Calculated properties

Sn5Se4 (P2_1/c, No. 14); r²SCAN + spin-orbit coupling; SOC-induced valence-band spin splitting 0.00 meV; spin-splitting coefficient αVB 0.00 eV Å; conduction-electron spin splitting 0.00 meV; k-linear conduction-band spin-splitting coefficient 0.00 eV Å